First-principles data

Q: What does HSE06 hybrid DFT give for Rh on Al's site in α-Al2O3 in R-3c (charge -3, spin 1/2, about C1 symmetry, nucleus: Rh with 3 O at 2.05 to 2.12 Å and 1 Al at 2.29 Å, part of the defect and with the most spin) (remark: transition-metal guests' couplings missed their lab check; this charge is never the stable one; the orbital term is left out, and may be large)?
A: The ¹⁰³Rh principal hyperfine coupling of smallest magnitude is 45.2 MHz, the ¹⁰³Rh principal hyperfine coupling of intermediate magnitude is 66.3 MHz, the rhodium-103 principal hyperfine constant largest in magnitude is 129 MHz and the A$_{iso}$ core-polarization term for ¹⁰³Rh is 15.2 MHz.